DFT results

## VCoSi (space group F4̄3m, no. 216)
AM05 results
frequency of the lowest Γ-point optical mode (negative values denote imaginary frequencies): 309.9 1/cm

## ScZnCoGa (space group F-43m)
HSE06 hybrid DFT results
frequency of the lowest Γ-point optical mode (negative values denote imaginary frequencies): 80.16 1/cm